Simulation summary

At the PBEsol + Kubo-Greenwood level, randomly distributed substitutional Cl on Ni sites in cubic NiAl [Pm3̄m] (Ni-site fraction 6%, overall site fraction 2.8/100, no phonons, direction-averaged) shows a residual electrical resistivity of 45.4 micro-ohm cm and a residual resistivity per unit defect concentration of 16 μΩ cm per % of sites.

At the PBEsol + Kubo-Greenwood level, atomic site-swapping disorder in rhombohedral CaSi₂ [R3̄m] (long-range order parameter S = 0.75, with 1 fully ordered and 0 fully disordered, static lattice, directionally averaged) (remark: not checked against measurements; the true value may be far higher, owing to localization; functionals differ widely on it; the lattice partly rebuilt itself on relaxing) shows a residual electrical resistivity of 548 micro-ohm cm.

At the r2SCAN + Kubo-Greenwood on PBEsol geometries level, randomly distributed substitutional Mg on Ti sites in orthorhombic TiSi₂ [Fddd] (Ti-site fraction 36%, overall site fraction 11.9/100, no phonons, direction-averaged) shows a residual electrical resistivity of 106 micro-ohm cm and a residual resistivity per unit defect concentration of 8.9 μΩ cm per % of sites.

At the PBEsol + Kubo-Greenwood level, randomly distributed substitutional Mo on Cu sites in cubic Cu [Fm3̄m] (c = 12.0/100 per lattice site, FM starting guess, static ions, averaged over current directions, 1/ρ = 1/ρ_↑ + 1/ρ_↓) (remark: spin mixing could raise it; relaxed without spin) shows a residual electrical resistivity of 135 micro-ohm cm and a residual resistivity per unit defect concentration of 11 μΩ cm per % of sites.

At the PBEsol + Kubo-Greenwood level, randomly distributed substitutional Ru on Al sites in tetragonal Ru₂Al₃ [I4/mmm] (defect concentration 12.0 per 100 sites overall, 20% on the Al sublattice, FM starting configuration, frozen lattice, orientationally averaged, 1/ρ = 1/ρ_↑ + 1/ρ_↓) (remark: spin mixing could raise it; a cell changed shape, which a film might not allow) shows a residual electrical resistivity of 252 micro-ohm cm and a residual resistivity per unit defect concentration of 21 μΩ cm per % of sites.

At the r2SCAN + Kubo-Greenwood on PBEsol geometries level, randomly placed Sb atoms on Al sites in Al [Fm-3m] (2.9 per 100 lattice sites, atoms at rest, averaged over directions) shows a residual electrical resistivity of 2.8 micro-ohm cm and a residual resistivity per unit defect concentration of 0.97 μΩ cm per % of sites.

At the LDA + Kubo-Greenwood on PBEsol geometries level, amorphous CoSi (melt-quenched, begun with parallel moments, atoms at rest, two spin channels in parallel) (remark: the same calculation in PBEsol missed its lab check on glasses; spin mixing could raise it; the true value may be far higher, owing to localization; a learned potential made the glass) shows a ρ0 of 275 micro-ohm cm.

At the r2SCAN + Kubo-Greenwood on PBEsol geometries level, randomly distributed substitutional Ag on Ta sites in cubic Ta [Im3̄m] (defect-to-lattice-site ratio 3.0:100, frozen ions, orientationally averaged) shows a residual electrical resistivity of 13.1 micro-ohm cm and a residual resistivity per unit defect concentration of 4.4 μΩ cm per % of sites.

According to LDA + Kubo-Greenwood on PBEsol geometries, amorphous W₆₀B₁₅N₂₅ (a-W₆₀B₁₅N₂₅) (simulated melt quench, clamped nuclei) (remark: the same calculation in r2SCAN missed its lab check on glasses; some light atoms bonded to each other; a learned potential made the glass) has a ρ0 of 175 micro-ohm cm.

According to LDA + Kubo-Greenwood on PBEsol geometries, amorphous Ti₇₂Si₁₈O₁₀ (a-Ti₇₂Si₁₈O₁₀) (simulated melt quench, clamped nuclei) (remark: the same calculation in r2SCAN missed its lab check on glasses; a learned potential made the glass) has a ρ0 of 186 micro-ohm cm.

At the LDA + Kubo-Greenwood on PBEsol geometries level, amorphous Ni₅₄Al₃₆N₁₀ (a-Ni₅₄Al₃₆N₁₀) (rapidly quenched liquid, ferromagnetic starting configuration, no atomic motion, two spin channels as parallel conductors) (remark: the same calculation in PBEsol missed its lab check on glasses; spin mixing could raise it; a learned potential made the glass) shows a ρ0 of 145 micro-ohm cm.

According to LDA + Kubo-Greenwood on PBEsol geometries, amorphous Ru₆₅Nb₃₅ (a-Ru₆₅Nb₃₅) (simulated melt quench, clamped nuclei) (remark: the same calculation in r2SCAN missed its lab check on glasses; a learned potential made the glass) has a ρ0 of 113 micro-ohm cm.